Relaxed structures from a DFT study of interstitial H near the interface of Al2O3 on In-terminated InAs(001)

They can include metastable forms and reference structures, such as a clean host or a free molecule. Learned potentials proposed many of the starting structures, and made any amorphous part.

A periodic cell (Al62As40H3In48O104, charge +1), relaxed in r2SCAN:
257
Lattice="12.2171 0 0 0 12.2171 0 -0.1269 -0.2775 28.9809" pbc="T T T"
O 10.132 10.022 0.023
In 2.707 0.173 0.314
In 11.958 9.038 0.421
In 6.309 8.731 0.483
In 6.174 2.933 0.554
In 8.914 6.112 0.552
In 9.197 11.853 0.607
As 1.596 3.91 1.19
H 0.629 5.033 1.555
As 4.434 7.312 1.626
As 1.437 10.585 1.752
As 10.728 1.331 1.892
As 4.388 1.51 1.867
As 10.61 7.447 2.043
As 7.371 10.614 1.969
As 7.513 4.552 2.093
In 2.994 8.99 3.159
In 9.123 2.914 3.325
In 2.868 3.022 3.4
In 9.02 9.076 3.386
In 0.001 12.049 3.442
In 5.876 12.157 3.442
In 5.898 6.044 3.475
In 11.918 6.17 3.812
As 1.451 1.423 4.941
As 7.541 1.419 4.869
As 1.562 7.562 4.928
As 7.502 7.553 4.927
As 4.419 10.491 4.861
As 10.6 10.559 4.915
As 10.576 4.338 5.02
As 4.397 4.489 4.963
In 5.999 2.928 6.411
In 9 5.981 6.438
In 2.971 12.069 6.419
In 9.046 12.09 6.422
In 12.15 2.869 6.537
In 12.128 9.042 6.452
In 6.005 9.071 6.454
In 2.959 6.005 6.561
As 4.503 1.373 7.941
As 10.584 7.473 7.937
As 10.55 1.381 7.986
As 1.412 4.448 8.02
As 7.504 4.451 7.958
As 4.54 7.528 8.01
As 1.434 10.579 7.951
As 7.528 10.589 7.982
In 2.972 2.893 9.481
In 9.039 2.943 9.494
In 12.045 5.931 9.531
In 9.056 9.011 9.468
In 3.012 9.099 9.468
In 6.024 12.121 9.541
In 12.095 12.069 9.479
In 6.027 5.961 9.55
As 1.48 7.487 10.855
As 1.401 1.39 10.993
As 4.508 4.37 11.02
As 7.572 7.486 11.042
As 10.59 10.538 10.977
As 7.537 1.461 11.059
As 10.543 4.394 11.1
As 4.473 10.624 11.055
In 2.936 5.956 12.411
In 0.018 9.014 12.374
In 9.09 -0.115 12.494
In 6.007 9.024 12.524
In 2.945 -0.03 12.582
In 12.085 2.821 12.596
In 9.088 5.999 12.647
In 6.002 2.915 12.674
As 4.368 7.509 13.917
As 10.828 7.51 13.914
As 1.43 4.433 13.98
As 1.395 10.583 13.985
As 7.482 10.667 13.952
As 10.639 1.23 14.198
As 4.449 1.392 14.233
As 7.452 4.542 14.211
In 9.202 9.162 15.169
In 8.768 2.604 15.385
In 3.181 3.296 15.532
In -0.002 5.947 15.535
In 2.92 9.146 15.53
In 5.717 6.013 15.645
H 8.229 7.715 15.639
In 11.993 11.685 15.743
In 5.881 11.885 15.733
O 7.191 1.341 16.012
O 4.727 10.094 16.122
O 10.995 9.906 16.266
O 4.003 5.017 16.513
O 10.864 5.112 16.737
O 6.379 7.551 16.927
O 1.381 6.71 16.989
O 3.77 7.705 17.132
O 1.188 0.07 17.222
Al 5.157 8.77 17.216
O 2.382 2.613 17.336
O 8.291 9.816 17.26
O 8.93 2.676 17.428
O 1.74 9.627 17.477
Al 3.027 6.105 17.589
O 9.739 7.731 17.591
Al 7.948 8.074 17.583
Al 9.784 5.953 17.737
Al 7.252 1.363 17.781
O 11.454 1.768 17.78
O 8.135 5.344 17.824
O 6.004 0.08 17.946
Al 0.925 1.679 17.924
Al 10.738 9.195 17.855
Al 1.326 8.072 18.128
O 8.655 0.466 18.445
Al 1.852 11.143 18.387
Al 8.664 10.958 18.527
Al 8.205 3.786 18.578
O 5.698 9.628 18.61
Al 9.979 1.756 18.707
O 6.715 2.795 18.74
O 10.425 10.667 18.799
O 2.607 4.869 18.949
O 11.997 8.459 18.916
O 3.419 11.477 18.931
Al 2.934 3.131 18.959
Al 5.095 11.24 19.001
O 2.429 7.351 19.298
O 7.565 7.716 19.312
O 5.505 5.134 19.438
O 10.024 5.892 19.477
O 1.593 2.119 19.587
O 9.201 3.049 19.864
Al 6.38 6.51 19.89
O 0.779 11.523 19.877
O 8.035 10.228 19.955
O 4.224 2.64 20.089
Al 5.786 3.547 20.053
Al 11.187 11.517 20.15
Al 6.571 9.164 20.195
O 10.611 0.943 20.304
O 0.237 6.184 20.334
Al 1.946 5.696 20.418
O 5.272 7.826 20.357
O 11.55 3.396 20.464
Al 11.136 5.043 20.523
Al 3.562 7.917 20.531
Al 11.641 7.824 20.567
Al 9.074 6.621 20.835
O 5.548 10.79 20.77
Al 0.834 2.794 21.026
O 9.898 8.168 20.957
O 7.471 6.078 21.238
O 2.98 9.419 21.234
Al 1.541 -0.066 21.407
Al 10.096 2.404 21.358
Al 8.932 9.74 21.427
O 3.099 6.516 21.493
O 10.612 10.54 21.524
O 3.296 0.084 21.626
Al 4.226 1.645 21.64
O 6.693 3.588 21.577
O 1.725 4.223 21.561
O 5.927 1.089 21.656
O 10.13 5.534 21.869
O 7.36 8.814 21.933
Al 4.091 10.652 21.928
O 0.305 8.275 21.969
O 0.836 1.397 22.091
Al 6.601 11.739 22.236
O 8.775 1.686 22.346
O 8.282 11.173 22.345
Al 1.668 9.331 22.509
O 0.855 10.931 22.467
Al 7.077 2.179 22.599
Al 7.098 5.153 22.707
O 3.838 2.703 22.937
O 10.998 2.979 22.917
Al 4.048 6.418 22.947
O 5.294 5.179 22.989
Al 11.429 10.765 23.095
O 4.836 7.929 23.173
O 5.37 10.938 23.176
Al 1.516 4.573 23.339
Al 8.99 0.211 23.436
O 0.145 5.61 23.407
Al 6.551 8.165 23.383
O 10.864 0.221 23.502
O 8.477 4.344 23.5
Al 12.085 1.696 23.631
Al 10.458 4.963 23.576
O 3.027 10.393 23.601
O 7.162 0.585 23.785
Al 0.028 7.425 23.783
O 1.803 8.22 23.842
Al 4.803 3.742 23.904
O 2.861 5.568 24.022
O 7.251 6.629 23.968
O 6.356 2.861 24.186
O 11.502 9.369 24.175
O 1.092 3.133 24.258
O 10.487 6.732 24.296
Al 4.272 11.321 24.447
O 8.956 11.358 24.944
O 6.602 9.089 24.97
O 4.51 0.696 25.065
Al 8.356 3.626 25.099
Al 2.707 9.166 25.052
O 0.685 0.872 25.203
Al 6.5 1.284 25.324
O 10.087 4.137 25.317
O 4.529 4.525 25.542
Al 7.517 10.48 25.531
Al 3.425 5.95 25.693
O 0.376 7.507 25.689
Al 7.363 6.418 25.757
O 3.603 7.746 25.771
O 4.237 10.161 25.781
O 8.188 2.009 25.889
Al 1.34 2.441 25.851
Al 12.014 9.261 25.89
Al 10.496 6.901 26.029
O 1.469 10.12 26.002
O 7.301 4.637 26.148
Al 5.239 8.438 26.166
O 6.479 11.744 26.228
O 11.421 10.908 26.402
Al 0.726 11.752 26.372
O 8.789 7.131 26.489
Al 9.745 11.196 26.527
Al 4.122 1.403 26.637
O 5.89 6.875 26.556
O 5.672 2.252 26.727
O 2.779 2.389 26.748
Al 5.714 4.056 26.745
Al 10.915 4.019 26.843
O 8.474 9.985 26.927
O 0.156 3.055 26.972
O 2.319 5.639 27.031
O 10.785 8.43 26.988
O 11.433 5.69 27.061
Al 5.138 10.985 27.111
Al 0.784 6.579 27.161
Al 8.738 1.783 27.584
O 9.604 0.246 27.691
O 5.537 9.402 27.718
O 4.076 -0.019 27.754
Al 9.12 8.576 27.76
O 10.041 2.921 27.933
O 0.982 0.308 27.965
H 9.157 5.072 28.064
O 5.1 4.273 28.385
O 0.986 7.52 28.572
In 11.876 1.907 28.703
O 7.58 1.51 28.843
In 3.249 5.174 28.925
O 8.036 7.736 28.938

A periodic cell (Al62As40H3In48O104, charge +1), relaxed in r2SCAN:
257
Lattice="12.2171 0 0 0 12.2171 0 -0.1269 -0.2775 28.9809" pbc="T T T"
O 10.126 10.025 0.016
In 2.687 0.162 0.318
In 6.296 8.729 0.438
In 11.945 9.037 0.422
In 8.973 6.144 0.519
In 6.134 2.94 0.581
In 9.191 11.836 0.615
As 4.17 7.429 1.308
As 1.36 4.116 1.441
As 1.438 10.569 1.764
As 10.728 1.298 1.899
As 4.421 1.437 1.863
As 10.68 7.386 2.022
As 7.389 10.553 1.978
As 7.574 4.533 2.07
H 4.99 6.531 2.242
In 0.078 5.764 3.234
In 2.95 8.968 3.223
In 2.866 2.952 3.31
In 9.103 9.021 3.332
In 9.177 2.888 3.36
In 0.019 12.038 3.451
In 5.919 12.113 3.451
In 6.267 5.713 3.918
As 1.506 7.393 4.795
As 1.496 1.392 4.942
As 7.573 1.382 4.873
As 10.719 4.387 4.881
As 4.454 10.449 4.86
As 10.63 10.514 4.901
As 4.368 4.363 5.009
As 7.629 7.593 5.019
In 9.184 5.934 6.416
In 12.169 8.926 6.356
In 2.991 12.019 6.417
In 9.085 12.048 6.417
In 6.035 2.841 6.464
In 12.152 2.866 6.471
In 2.952 6.003 6.522
In 6.012 9.053 6.497
As 7.583 4.432 7.907
As 1.442 10.495 7.898
As 4.515 1.309 7.967
As 10.592 1.36 7.956
As 1.436 4.411 7.99
As 4.551 7.478 8.002
As 10.658 7.451 7.963
As 7.562 10.566 7.993
In 12.131 12.023 9.432
In 2.986 2.87 9.472
In 9.073 2.91 9.475
In 6.079 5.914 9.516
In 12.103 5.884 9.538
In 9.089 8.978 9.467
In 3.028 9.067 9.455
In 6.057 12.083 9.565
As 1.517 7.456 10.865
As 1.42 1.349 10.972
As 4.543 4.343 10.998
As 7.594 7.453 11.028
As 10.624 10.518 10.963
As 7.569 1.443 11.057
As 10.57 4.361 11.093
As 4.49 10.583 11.055
In 2.983 5.928 12.412
In 0.038 8.986 12.366
In 6.029 8.988 12.523
In 9.122 12.079 12.486
In 2.966 -0.055 12.573
In 12.112 2.786 12.586
In 9.112 5.969 12.635
In 6.023 2.893 12.669
As 4.399 7.481 13.932
As 10.837 7.494 13.907
As 7.497 10.652 13.939
As 1.45 4.414 13.97
As 1.414 10.557 13.978
As 10.661 1.21 14.197
As 4.46 1.378 14.228
As 7.471 4.521 14.208
In 9.209 9.144 15.164
In 8.786 2.583 15.38
In 3.192 3.284 15.537
In 0.013 5.933 15.525
In 2.935 9.127 15.53
H 8.226 7.706 15.633
In 5.749 5.989 15.667
In 12.013 11.661 15.733
In 5.894 11.872 15.725
O 7.205 1.325 16.006
O 4.74 10.082 16.119
O 10.997 9.895 16.261
O 4.012 5.009 16.519
O 10.884 5.108 16.739
O 6.387 7.543 16.944
O 1.389 6.713 16.98
O 3.776 7.704 17.142
O 1.183 0.071 17.224
Al 5.166 8.765 17.222
O 2.382 2.613 17.342
O 8.302 9.806 17.269
O 8.927 2.671 17.425
O 1.739 9.629 17.475
Al 3.031 6.103 17.586
O 9.742 7.724 17.586
Al 7.954 8.066 17.597
Al 9.79 5.946 17.726
Al 7.254 1.364 17.777
O 11.452 1.78 17.792
O 8.139 5.34 17.794
O 6.004 0.082 17.94
Al 0.922 1.681 17.929
Al 10.729 9.196 17.853
Al 1.319 8.074 18.123
Al 1.849 11.143 18.388
O 8.652 0.467 18.451
Al 8.663 10.959 18.53
Al 8.202 3.79 18.567
O 5.708 9.632 18.611
Al 9.975 1.761 18.712
O 6.711 2.798 18.733
O 10.425 10.671 18.799
O 11.991 8.463 18.912
O 3.418 11.474 18.928
Al 2.929 3.139 18.963
O 2.602 4.878 18.952
Al 5.096 11.243 18.997
O 2.415 7.36 19.302
O 7.573 7.708 19.33
O 5.51 5.139 19.433
O 10.006 5.89 19.471
O 1.587 2.128 19.594
O 9.193 3.055 19.861
Al 6.366 6.518 19.906
O 0.775 11.537 19.878
O 8.032 10.233 19.959
O 4.221 2.651 20.091
Al 5.788 3.552 20.052
Al 6.566 9.174 20.204
Al 11.182 11.526 20.15
O 10.606 0.951 20.311
O 0.222 6.192 20.336
Al 1.935 5.709 20.417
O 5.262 7.839 20.358
O 11.538 3.407 20.475
Al 11.118 5.053 20.527
Al 3.549 7.929 20.531
Al 11.633 7.835 20.566
Al 9.053 6.638 20.819
O 5.542 10.8 20.769
Al 0.825 2.808 21.03
O 9.891 8.179 20.953
O 2.969 9.432 21.233
O 7.455 6.093 21.253
Al 1.528 -0.044 21.41
Al 10.087 2.415 21.362
Al 8.925 9.752 21.434
O 3.092 6.527 21.492
O 10.6 10.556 21.527
O 3.284 0.101 21.622
Al 4.217 1.661 21.643
O 6.688 3.6 21.58
O 1.712 4.239 21.565
O 5.917 1.103 21.659
O 10.105 5.545 21.865
O 7.35 8.825 21.939
Al 4.079 10.669 21.92
O 0.296 8.292 21.968
O 0.826 1.418 22.105
Al 6.589 11.754 22.241
O 8.764 1.699 22.349
O 8.27 11.186 22.351
Al 1.657 9.351 22.513
O 0.84 10.95 22.465
Al 7.066 2.192 22.605
Al 7.088 5.165 22.719
O 3.824 2.719 22.94
O 10.982 2.998 22.928
Al 4.037 6.429 22.948
O 5.282 5.19 22.994
Al 11.417 10.788 23.096
O 4.823 7.94 23.179
O 5.349 10.961 23.175
Al 1.496 4.593 23.341
Al 8.978 0.226 23.442
O 0.125 5.629 23.403
Al 6.538 8.176 23.388
O 10.854 0.241 23.512
O 8.466 4.359 23.518
Al 12.072 1.721 23.646
Al 10.436 4.977 23.575
O 3.004 10.406 23.594
O 7.15 0.603 23.79
Al 0.007 7.444 23.777
O 1.783 8.239 23.848
Al 4.787 3.757 23.91
O 2.844 5.584 24.017
O 7.231 6.641 23.981
O 6.338 2.875 24.19
O 11.483 9.392 24.173
O 1.076 3.161 24.279
O 10.461 6.747 24.286
Al 4.241 11.341 24.439
O 8.938 11.373 24.949
O 6.581 9.11 24.967
O 4.46 0.713 25.065
Al 8.345 3.647 25.12
Al 2.683 9.185 25.059
O 0.662 0.914 25.237
Al 6.492 1.306 25.332
O 10.078 4.153 25.336
Al 7.495 10.499 25.532
O 4.507 4.549 25.551
Al 3.389 5.963 25.691
O 0.34 7.521 25.676
Al 7.34 6.431 25.77
O 3.577 7.757 25.783
O 4.212 10.175 25.771
O 8.176 2.03 25.904
Al 1.324 2.483 25.881
Al 11.993 9.289 25.887
Al 10.474 6.925 26.017
O 1.446 10.15 26.006
O 7.267 4.65 26.157
Al 5.216 8.459 26.161
O 6.453 11.768 26.218
O 11.399 10.937 26.412
Al 0.7 11.786 26.4
O 8.772 7.136 26.497
Al 9.719 11.209 26.536
Al 4.092 1.424 26.635
O 5.882 6.91 26.578
O 5.647 2.262 26.719
O 2.771 2.445 26.78
Al 5.681 4.063 26.76
Al 10.905 4.043 26.864
O 8.445 9.995 26.929
O 0.176 3.125 27.027
O 2.249 5.615 26.994
O 10.758 8.459 26.964
O 11.387 5.727 27.088
Al 0.749 6.604 27.149
Al 5.109 11.011 27.096
Al 8.729 1.805 27.604
O 4.04 -0.002 27.742
O 9.541 0.243 27.706
O 5.515 9.436 27.705
Al 9.108 8.591 27.755
O 10.052 2.924 27.948
O 0.968 0.353 27.989
H 8.987 4.994 28.053
O 5.024 4.248 28.399
O 1.001 7.589 28.519
In 11.909 2.003 28.787
O 7.561 1.574 28.854
In 3.071 4.971 28.867
O 8.03 7.747 28.937

A periodic cell (Al62As40H3In48O104, charge +1), relaxed in r2SCAN:
257
Lattice="12.2171 0 0 0 12.2171 0 -0.1269 -0.2775 28.9809" pbc="T T T"
In 2.689 0.125 0.366
In 11.934 9.022 0.424
In 8.922 6.137 0.517
In 6.33 8.843 0.472
In 6.133 3.046 0.705
In 9.262 11.779 0.678
H 3.741 6.668 1.064
As 1.348 4.082 1.443
As 1.4 10.569 1.798
As 10.701 1.315 1.933
As 4.41 1.464 1.885
As 4.602 7.55 1.938
As 10.625 7.417 2.016
As 7.411 10.609 2.036
As 7.554 4.623 2.157
In 0.051 5.852 3.247
In 2.942 9.091 3.348
In 9.148 2.935 3.39
In 2.863 2.968 3.351
In 9.068 9.022 3.422
In -0.004 12.062 3.486
In 5.91 12.169 3.486
In 5.965 6.008 3.646
As 1.494 7.44 4.828
As 7.568 1.425 4.904
As 10.728 4.42 4.881
As 4.463 10.542 4.946
As 10.617 10.536 4.936
As 1.476 1.415 4.966
As 4.378 4.425 4.975
As 7.559 7.564 5.011
In 6.015 2.924 6.443
In 9.139 5.959 6.391
In 12.147 8.949 6.397
In 9.074 12.08 6.443
In 12.145 2.899 6.488
In 2.948 6.006 6.518
In 6.032 9.075 6.514
In 2.983 12.09 6.479
As 7.576 4.461 7.917
As 1.435 10.525 7.917
As 4.525 1.382 7.984
As 10.585 1.392 7.972
As 1.427 4.441 8.006
As 4.538 7.503 7.999
As 10.623 7.458 7.963
As 7.557 10.597 8.019
In 12.122 12.049 9.446
In 2.979 2.907 9.491
In 9.059 2.938 9.484
In 6.066 5.946 9.515
In 12.082 5.911 9.54
In 9.085 8.999 9.478
In 3.023 9.086 9.461
In 6.045 12.122 9.57
As 1.504 7.477 10.864
As 1.417 1.372 10.981
As 4.543 4.373 11.012
As 7.589 7.472 11.035
As 10.618 10.539 10.973
As 7.564 1.467 11.068
As 10.562 4.382 11.101
As 4.485 10.608 11.054
In 2.968 5.948 12.41
In 0.034 9.007 12.37
In 9.116 -0.117 12.491
In 6.027 9.014 12.515
In 2.965 -0.035 12.578
In 12.103 2.803 12.588
In 9.103 5.986 12.642
In 6.019 2.914 12.677
As 4.391 7.506 13.916
As 10.837 7.505 13.908
As 7.496 10.667 13.941
As 1.45 4.421 13.971
As 1.414 10.576 13.98
As 10.657 1.227 14.203
As 4.466 1.386 14.235
As 7.466 4.538 14.22
In 9.21 9.158 15.158
In 8.781 2.598 15.387
In 3.192 3.287 15.535
In 0.009 5.935 15.52
In 2.939 9.14 15.521
In 5.721 6.008 15.646
H 8.224 7.722 15.635
In 12.011 11.676 15.731
In 5.9 11.875 15.735
O 7.208 1.329 16.022
O 4.744 10.09 16.125
O 11.001 9.905 16.258
O 4.011 5.009 16.518
O 10.865 5.112 16.722
O 6.385 7.541 16.939
O 1.387 6.698 16.979
O 3.778 7.699 17.12
O 1.193 0.063 17.222
Al 5.164 8.763 17.219
O 2.399 2.596 17.342
O 8.285 9.819 17.262
O 8.949 2.674 17.431
O 1.754 9.62 17.477
Al 3.032 6.099 17.591
O 9.742 7.733 17.578
Al 7.954 8.077 17.578
Al 9.794 5.955 17.729
Al 7.269 1.353 17.79
O 11.475 1.783 17.791
O 8.148 5.343 17.846
Al 10.745 9.192 17.844
Al 0.942 1.669 17.934
O 6.031 0.063 17.965
Al 1.333 8.063 18.114
Al 1.865 11.137 18.384
O 8.677 0.465 18.454
Al 8.664 10.956 18.531
Al 8.224 3.78 18.582
O 5.689 9.616 18.625
Al 9.999 1.758 18.708
O 6.737 2.786 18.744
O 10.426 10.656 18.795
O 12.003 8.446 18.899
O 3.43 11.485 18.926
Al 2.953 3.117 18.959
O 2.616 4.851 18.951
Al 5.104 11.233 19.014
O 2.445 7.329 19.273
O 7.577 7.718 19.31
O 5.515 5.123 19.437
O 10.06 5.913 19.467
O 1.613 2.108 19.604
O 9.233 3.059 19.867
Al 6.398 6.498 19.876
O 0.782 11.526 19.867
O 8.027 10.237 19.964
O 4.246 2.624 20.081
Al 5.803 3.539 20.05
Al 11.191 11.514 20.138
Al 6.574 9.15 20.199
O 10.632 0.944 20.304
O 0.258 6.172 20.331
Al 1.962 5.68 20.417
O 5.284 7.805 20.361
O 11.577 3.389 20.493
Al 11.153 5.034 20.511
Al 11.635 7.806 20.543
Al 3.572 7.906 20.504
Al 9.089 6.618 20.824
O 5.545 10.762 20.8
O 9.897 8.171 20.947
Al 0.866 2.793 21.046
O 7.491 6.067 21.224
O 2.972 9.404 21.195
Al 1.535 -0.059 21.4
Al 10.125 2.402 21.362
Al 8.927 9.736 21.429
O 3.116 6.512 21.476
O 10.59 10.559 21.515
O 3.29 0.072 21.612
O 5.955 1.077 21.625
Al 4.245 1.615 21.622
O 6.732 3.584 21.565
O 1.749 4.224 21.584
O 10.147 5.529 21.854
O 0.277 8.282 21.947
O 7.357 8.802 21.93
Al 4.07 10.633 21.932
O 0.847 1.401 22.12
Al 6.576 11.723 22.25
O 8.8 1.675 22.34
O 0.847 10.926 22.441
O 8.258 11.144 22.385
Al 1.659 9.314 22.483
Al 7.099 2.165 22.571
Al 7.129 5.141 22.696
O 3.888 2.676 22.919
O 11.01 2.984 22.946
Al 4.072 6.403 22.923
O 5.32 5.165 22.979
Al 11.427 10.771 23.072
O 4.838 7.919 23.187
O 5.287 11.046 23.214
Al 9.002 0.2 23.432
Al 1.538 4.596 23.36
O 0.146 5.606 23.42
Al 6.555 8.148 23.376
O 10.87 0.219 23.508
O 8.524 4.364 23.514
O 2.983 10.302 23.549
Al 10.478 4.966 23.566
Al 12.086 1.702 23.656
O 7.17 0.602 23.775
Al 0.004 7.43 23.771
O 1.754 8.189 23.816
Al 4.834 3.723 23.886
O 7.259 6.615 23.947
O 2.898 5.581 24.01
O 6.406 2.866 24.16
O 11.459 9.396 24.159
O 1.144 3.154 24.3
O 10.466 6.732 24.268
Al 4.099 11.322 24.444
O 6.576 9.096 24.942
Al 2.623 9.135 25.045
O 8.917 11.405 24.983
O 3.801 0.623 25.108
Al 8.413 3.663 25.115
O 0.608 0.946 25.282
Al 6.673 1.33 25.334
O 10.135 4.152 25.353
O 4.505 4.464 25.534
Al 7.459 10.508 25.497
Al 3.476 5.962 25.689
Al 7.306 6.394 25.731
O 0.325 7.541 25.662
O 3.516 7.753 25.792
O 4.179 10.127 25.756
O 8.261 2.044 25.907
Al 1.337 2.473 25.896
Al 11.951 9.297 25.874
Al 10.453 6.912 25.999
O 1.41 10.156 25.964
O 7.272 4.611 26.145
Al 5.173 8.448 26.11
O 6.336 11.783 26.094
O 5.776 6.84 26.424
O 11.372 10.949 26.442
Al 0.687 11.781 26.406
O 5.595 2.158 26.536
O 8.732 7.096 26.47
Al 4.037 1.348 26.636
Al 9.682 11.195 26.581
Al 5.703 3.951 26.712
O 2.779 2.503 26.932
Al 10.968 4.058 26.885
O 2.239 5.57 26.906
O 10.684 8.47 26.89
O 8.368 10 26.924
O 0.281 3.196 27.087
O 11.405 5.753 27.088
Al 0.78 6.625 27.117
Al 5.064 10.977 27.069
Al 8.762 1.836 27.638
Al 9.059 8.575 27.706
O 5.514 9.403 27.674
O 4.066 -0.027 27.803
O 9.452 0.221 27.758
O 10.142 2.892 27.939
O 1.007 0.369 27.983
H 9.064 4.989 28.061
O 4.957 4.105 28.314
In 2.818 4.14 28.357
O 0.993 7.677 28.439
O 7.481 1.778 28.758
In 11.94 2.001 28.853
O 7.988 7.736 28.891
O 9.995 9.731 28.937
